Computed values

cobalt(IV) oxide (Pnnm) by r²SCAN+rVV10 -> net spin moment 0.33 μB per atom
HoAgSe₂ (I4̄2d) by r²SCAN -> E_form -1.23 eV/atom
Na4AgWO6 (C2/m) by r²SCAN -> E_form -1.80 eV/atom
CoAlO₃ (R32) by r²SCAN+U -> bulk modulus B0 265 GPa